DFT results

[DD-PBE0 on HSE06 geometries] MgO in Fm-3m, B on Mg's site next to Ga on Mg's site, charge +1, spin 1/2, about Cs symmetry, nucleus: Mg with 6 O at 2.04 to 2.12 Å and 1 B at 2.53 Å, 2.53 Å from the atom with the most spin (remark: this charge is never the stable one; the isotropic part lacks core polarization): ²⁵Mg Fermi contact term a_iso = -3.29 MHz, b(²⁵Mg) = (A∥ − a)/2 = -0.15 MHz